crystal; space group; measured; theory; result
KY6O6; No. 139; -; r2SCAN+rVV10; "volumetric mass density 3.52 g/cm³; decomposition energy ΔEd (compound minus competing phases) 96 meV atom⁻¹; E_coh per atom 6.31 eV per atom; electronic density of states at the Fermi level N(EF) 0.37 per eV per atom"
TiTe2; No. 160; TiTe2 (CdI2 type, P-3m1): density = 6.26 g/cm³ (X-ray diffraction); r2SCAN+D4; "volumetric mass density 5.94 g/cm³; electronic density of states at the Fermi level N(EF) 0.302 per eV per atom"